Calculated properties

Compound; Symmetry; Case; Theory; Remark; Result
ordered Zr₀.₇₅Ti₀.₂₅N; P4/mmm; +1.5% biaxial strain in the (001) plane, other dimensions held; PET-MAD-S 1.6 (machine-learned potential); -; "ΔE vs. the undeformed cell 9.015 meV per atom; direction-averaged in-plane stress σip (positive for tension) 7.977 GPa"
Ba₂SnZrO₆; P4/mmm; -; SevenNet-l3i5 (machine-learned potential); -; formation energy -2.72 eV/atom
Sc₂O₃; R3̄c; +2% uniaxial strain along [0001]; rigid-ion Morse (force field); -; "ΔE vs. the undeformed cell 3.236 meV per atom; uniaxial stress (+ tensile, − compressive) 4.431 GPa"
Cr₃Ta₃C₄; P3̄m1; at 5 GPa; PBEsol; -; cell volume per atom 11.1 A^3/atom
α-YAl₃; -; -3.6% biaxial strain in the (0001) plane; r2SCAN; -; direction-averaged in-plane stress σip (positive for tension) -5.522 GPa
TaMoS4; -; sheet; PBE; -; average DOS within approximately ±0.2 eV of the Fermi level 0.444 states/eV per atom
ordered Sc₀.₄In₀.₄Al₀.₂N; R3m; -; r²SCAN+rVV10; -; direction-averaged hole mass mh (harmonic mean) 0.577 m₀
BiNbAs₂I₂; Imm2; -; PET-OMAD-S (machine-learned potential); -; formation energy -0.19 eV/atom
YLiOS; P3m1; -; PBE; without LO-TO splitting; highest-frequency Γ mode without LO–TO splitting 485 cm^-1
ordered InSe₀.₇₅S₀.₂₅; P3m1; P3m1 order with 0% unlike pairs; LDA; doubtful: it includes the strain energy of another functional's geometry; formation energy -0.54 eV/atom
Rb₃CrBr₆; I4/mmm; -; MACE-MPA-0 (machine-learned potential); -; cell volume per atom 41.6 A^3/atom
CsLaAl₂Ge₂; Pmm2; -; SevenNet-0 (machine-learned potential); -; formation energy -0.28 eV/atom